At the transition-state theory on r²SCAN+rVV10 level, the reaction O-[C8H11O2Si]* + HfCl4 → O-HfCl3* + [C8H11O2Si]Cl at a full inhibitor layer of trimethoxy(phenyl)silane (bound by SiPh(OMe)3 + H* → SiC8H11O2* + CH4O; 2.1 per nm²) on amorphous SiO₂ with 4.1 OH/nm² (1.45 nm² cell, gas at 10 Pa) (remark: not checked against measurements; one patch of a glass that a learned potential made; the slab has a lower form; with estimated vibrations) shows a log10 of the net rate per site in s⁻¹, ignoring competing reactions (150 °C) of -17.6, a log10 of the net rate per site in s⁻¹, ignoring competing reactions (250 °C) of -12.4 and a log10 of the net rate per site in s⁻¹, ignoring competing reactions (350 °C) of -10.6.